[TASK] O interstitial near the amorphous SiO2/amorphous InGaZnO4 interface, 1.1 Å into the amorphous InGaZnO4 from interface 2, bonded to 3 In at charge +2, bonded to 1 Ga + 2 Zn at charge -2 (remark: one site in one model; shallow levels aren't counted; the defect moves or rebonds away from this site): energetically favored charge state with the Fermi level at the top of the valence band of amorphous InGaZnO4 = 2 e, stable charge state at the CBM of amorphous InGaZnO4 = -2 e